Computed values

- a-InGaZnO4 obtained at a quenching rate of 3 K ps⁻¹, O atom (bonded to 2 In and 2 Zn; to 1 In and 2 Zn without the defect; 4.00 Å from the defect) at an O vacancy (charge 0; the missing O was bonded to 2 Ga and 1 Zn; nearest metals Ga at 1.4 Å, Zn at 1.4 Å, Ga at 2.1 Å, Zn at 3.5 Å and Zn at 3.6 Å): HSE06 on r2SCAN geometries (remark: such values missed their lab check; a learned potential made the glass) quadrupole coupling C_Q of ¹⁷O -2.15 MHz